r2SCAN+rVV10 predicts that a ruthenium adatom on copper (100) has a d_min(adatom–Cu) at the lowest-energy adsorption site of 2.44 Å, an adatom height at the lowest-energy site, relative to the outermost atom of the clean surface of 1.62 Å, a Bader charge at the most stable site of -0.03 e and a magnitude of the adatom's Hirshfeld magnetic moment (spin only) at the lowest-energy site of 2.25 Bohr magnetons.